formula & symmetry & system & method & remark & result \\
\hline
VSi₂ & P6₂22, #180 & free-standing (101̄1) slab, 0.41 nm thick,, 9 atomic layers, both faces Si-terminated and cut 0.60 Å above the next Si layer, 300 K, current along [1-210] & RPBE on rescaled r²SCAN geometries & not checked against measurements & width-normalised Sharvin conductance GSh/W 2.08 G₀/nm; Sharvin conductance per unit area 0.390 ×10¹⁵ S/m²; ballistic conductance per unit area relative to bulk 0.936; σ/σ_bulk (same constant τ) 1.17; majority-spin ballistic conductance fraction G_maj/(G_maj + G_min) 53 % \\
the gas-phase dissociative electron attachment e⁻ + LaEt2(OH) → LaEt(OH) + C2H5⁻ & - & - & PBE0-D3(BJ)//ωB97X-D3(BJ) & not checked against measurements & thermodynamic threshold (T = 0 K) 2.82 eV \\
free-standing (101) slab of tetragonal (P42/nmc) ZrO₂ with 6 cation layers & - & indexed on a 3.6 × 3.6 × 5.2 Å cell, bare, doped with 2 Ga for Zr and 1 O vacancy per 45 Å² cell, dopants in the second cation layer & one-shot HSE06 on r²SCAN+rVV10 orbitals and geometries & the same calculation in r2SCAN+rVV10 missed its lab check; the doped film is only metastable with the dopants in the middle & segregation energy of Ga from the film's middle, negative if favorable -0.408 eV per Ga \\
amorphous Ga-Zn oxide (Ga:Zn = 1:2) & - & O atom (bonded to 1 Ga and 3 Zn; to 1 Ga and 2 Zn without the defect; 2.82 Å from the defect) at an O vacancy holding two H (charge 0; as two H on metals; the missing O was bonded to 1 Ga and 3 Zn; nearest metals Ga at 1.8 Å, Zn at 2.1 Å, Zn at 2.2 Å, Zn at 3.1 Å and Zn at 3.2 Å) & HSE06 on r²SCAN geometries & such values missed their lab check; a learned potential made the glass; includes a lasting rearrangement of the glass & ¹⁷O NMR quadrupolar coupling parameter C_Q 4.97 MHz \\
InAlP2 (P-4m2) with C on 3.12% of the P sites (6.8×10²⁰ cm⁻³) & - & ordered alloy, periodic array of neutral dopants, at the undoped r2SCAN lattice, no spin-orbit coupling & LAK on r²SCAN geometries & not checked against measurements & EV(doped) − EV(undoped) with the host cores aligned 0.063 eV; valence-band-edge spectral weight after doping 99 %; atom-projected weight of C at the valence band edge EV 2.9 %; host-core-aligned shift of the conduction band minimum (CBM) with doping 0.053 eV; spectral weight retained by the conduction band edge 99 %; carbon character of the conduction band edge 1.0 % \\
the gas-phase reaction InF3(py) → InF3 + pyridine & - & py: pyridine & a collision-limit estimate on ωB97M-V//PBE0-D3(BJ) & not checked against measurements & log₁₀ of the upper-bound high-pressure-limit rate coefficient in s⁻¹ at 200 °C 0.8; log₁₀ of the upper-bound high-pressure-limit rate coefficient in s⁻¹ at 300 °C 3.7; log₁₀ of the upper-bound high-pressure-limit rate coefficient in s⁻¹ at 400 °C 5.8 \\
Si(001)-(2×1) slab with the remaining surface sites passivated by hydrogen & - & gain peak (mostly the antisymmetric Ge-H stretch of GeH3 bonded to Ge) in the infrared difference spectrum (after less before, reacting groups only, field normal to the surface, 20 cm-1 line width) of the step Ge2H6(g) → Ge2H5* + H* (at the two atoms of one dimer (bare Si and bare Ge)), 2.4 nm² cell & r²SCAN+rVV10 & the product may have lower forms & harm. freq. 2143 cm-1 \\
amorphous oxide with a metal composition of In:Ga:Zn = 1:3:6 & - & O atom (bonded to 4 Zn at 1.87 to 2.03 Å), defect-free, quenched sample 5 & r²SCAN with semicore states & such values missed their lab check; a learned potential made the glass & ¹⁷O NMR quadrupolar coupling parameter C_Q -2.36 MHz \\
V_O near the SiO₂/4H-SiC(11̄00) interface & - & 5.5 Å into the amorphous SiO2 from interface 1, at a site bonded to 2 Si & HSE06 & one site in one model; a metastable level; this method missed its lab check & ε_vert(+2 → +1) − E_VBM of 4H-SiC 2.86 eV; Franck-Condon shift in the final state of the +2 → +1 charge transition 2.02 eV; 1D configuration coordinate offset ΔQ, charge states +2/+1 3.3 amu^½ Å \\
Ti₂AlN & P6₃/mmc, #194 & chlorine trapped by the titanium vacancy & PBEsol on rescaled r²SCAN geometries & not checked against measurements & common logarithm of the vacancy content per matrix atom that puts half of the Cl in Cl–vacancy complexes at 100 °C -39.7; common logarithm of the vacancy content per matrix atom that puts half of the Cl in Cl–vacancy complexes at 400 °C -22.6; common logarithm of the vacancy content per matrix atom that puts half of the Cl in Cl–vacancy complexes at 800 °C -14.6 \\
the gas-phase protolysis WO(OH)F3 + H2O → WO(OH)2F2 + HF & - & - & ωB97X-D3(BJ) & - & entropy change from separated reactants to the transition state on the singlet potential energy surface at 298 K and 1 bar -172.7 J/(mol K); ZPE contribution to ΔH‡ relative to the separated reactants on the singlet surface 3.8 kJ mol⁻¹ \\
non-crystalline HfSiO₄ & - & reaction Hf-O + CH3OH → Hf-OCH3 + H-O of one molecule with one Hf-O bond, lowest found in a search over such bonds & r²SCAN on r²SCAN+rVV10 geometries & barely checked against measurements; a learned potential made the glass; probably about 0.2 eV too low, to judge by coupled cluster on molecules; the search is unsure in glasses with a metal & transition state energy ETS (referenced to the free gas and pristine glass) -0.22 eV \\
a-HfO₂/a-In₂O₃ stack & - & In atom (bonded to 5 O at 2.12 to 2.31 Å; 2.9 Å from the defect's centre; 3.5 Å into the amorphous In2O3 from the interface) at an O vacancy with 2 N in place of 2 O beside it (charge +6; 0.7 Å into the amorphous In2O3 from the interface) in a stack & HSE06 ΔSCF & atoms' shifts narrowly missed their lab check; one small model of the interface; includes a wider rearrangement of the stack; an unsure alignment; atoms move off their sites; the defect has rebonded away from its first site & core-level shift (CLS) of In 3d from its mean binding energy inside the pristine (defect-free) amorphous In₂O₃ 1.26 eV \\
Si0.5Ge0.5(100)-(2×1), with one H on each dimer atom & - & etch step (*Ge)(*Si)(*SiH)GeH + H2O(g) → (*Ge)(*Si)GeH(OH) + *SiH2 (H2O breaking the Ge-Si dimer bond), at the Ge that starts bonded to H at 1.54, Si at 2.40, Si at 2.46 and Ge at 2.44 Å, whose 2.46 Å bond breaks, 1.22 nm² cell & HSE06-D3(BJ)//r²SCAN+rVV10 & r2SCAN+rVV10 missed its lab check on barriers; one random arrangement of the alloy & Ea (from the adsorbed state) 1.52 eV; TS energy relative to isolated reactants 1.29 eV; activation energy of the reverse reaction 1.28 eV; overall energy barrier (largest rise from any state to a later one) 1.52 eV \\
bare a-InGaZnO₄ & - & reaction AlMe2(OiPr) → AlMe(OiPr)* + Me* (dissociative adsorption), 1.16 nm² cell & r²SCAN+rVV10 & not checked against measurements; one patch of a glass that a learned potential made & E(pre-reaction complex) − E(surface) − E(gas-phase reactant) -3.43 eV; reaction energy ΔE (separated reactants → product) -3.20 eV; reaction energy from separated reactants to product at the most stable site found -4.65 eV \\
SiH₂Cl₂ on m-ZrO₂(1̄11) bearing 2.3 singly coordinated OH, 2.3 bridging OH and 2.3 molecular H₂O per nm² & - & coverage 0.75 per nm², reacted: split into SiH2 (on O) and 2 × Cl (on Zr), 2 Si-Cl bonds opened & r²SCAN+rVV10 & not checked against measurements; other products may be lower & ΔE_ads, reactive, from the gas phase (exothermic < 0) -1.96 eV \\